At the RPBE on r2SCAN+rVV10 geometries level, one Pt atom on free-standing pristine monolayer h-BN (remark: the same calculation in r2SCAN+rVV10 missed its lab check) shows an E_bind at the most favourable binding site, free-atom reference, positive when bound of 1.03 eV and an E_TS − E_free atom for penetration through the sheet of 4.22 eV.
According to r2SCAN+rVV10, single Ni atom on unsupported 1H-phase MoS2 monolayer with one substitutional O at an upper-face S site (remark: this method missed its lab check) has an E_bind at the most favourable binding site, free-atom reference, positive when bound of 3.27 eV, an E_TS − E_free atom for penetration through the sheet of 0.94 eV, an energy change on moving one Ni atom from the bulk to its most stable site of 1.58 eV, an E_TS for penetration vs. bulk Ni of 5.78 eV, a most favourable site energy, adatom on the perfect sheet taken as zero of 0.01 eV and an energy relative to an adatom on the pristine sheet at the transition state for passing through of 4.21 eV.
At the ωB97M-V//ωB97X-D3(BJ) level, formation of the Rh(SiH3)⁻ product ion from gas-phase Rh(SiH3)(CO)⁻ by CO loss (remark: not checked against measurements) shows an energy change on dissociation at 0 K of 1.99 eV.
According to r2SCAN with HSE06 band edges, a bismuth substitutional on hafnium in hafnium dioxide (Pca2_1) (remark: a further charge may be stable; this method missed its lab check) has a highest stable charge state of 1 e and a lowest stable charge state of -1 e.
At the ωB97X-D3(BJ) level, the gas-phase reaction HfCl4 + HOSiH2OSiH2OH → Hf(OSiH2OSiH2OH)Cl3 + HCl (second reactant: a molecular model of a pair of neighbouring silanols; surface modeled: silica) shows a Hf–Cl bond distance (reacting bond, first reactant) of 2.31 Å, a first-reactant Mayer bond order for the Hf–Cl bond that undergoes reaction of 1.17, a Hirshfeld partial charge on the Hf atom of the first reactant of 0.66 e, a H-O distance (shorter reacting bond in the second reactant) of 0.96 Å, a H-O Mayer bond order (shorter reacting bond in the second reactant) of 0.94 and a H-O distance (longer reacting bond in the second reactant) of 0.97 Å.
At the DFT-r2SCAN level, C on As's site at the As core of the 90° Shockley partial in GaAs (F-43m) (Burgers vector 1/6⟨112⟩, line along ⟨110⟩, glide plane (111), core structure: glide set, with the double-period reconstruction, one defect per 16.0 Å of line) shows a nearest-neighbor distance of C at the dislocation core, charge state -1 of 1.99 Å, a Löwdin atomic charge of C at the dislocation core (defect charge state -1) of -0.78 e, a distance of the lowest-energy site from the dislocation core centre, charge state -1 of 4.3 Å and an excess Voronoi cell volume in the defect-free core at its preferred segregation site (charge state -1) of -6.0 %.
At the rev-vdW-DF2 level, the reaction SiO* → O* + Si* on Rh(211) shows a d_TS(O-Si), breaking bond of 2.46 Å, an imaginary frequency of the transition state (magnitude, rigid slab) of 185 cm-1, a net Bader charge of the adsorbate at the transition state of 0.05 e and a zero-point vibrational energy correction to the forward reaction barrier of -0.03 eV.
At the DFT-r2SCAN level, an O atom (bonded to 1 Ga and 2 Zn; 3.07 Å from the defect) at an O vacancy (charge 0; the missing O was bonded to 1 Ga and 3 Zn; nearest metals Ga at 1.6 Å, Zn at 1.7 Å, Zn at 2.5 Å, Zn at 2.6 Å and Zn at 3.7 Å) in low-density a-InGaZnO4 (ρ = 5.24 g/cm³) (remark: such values missed their lab check; a learned potential made the glass) shows a ¹⁷O quadrupole coupling C_Q (eQV_zz/h) of 5.39 MHz and an asymmetry η_Q of the quadrupole coupling tensor of 0.12.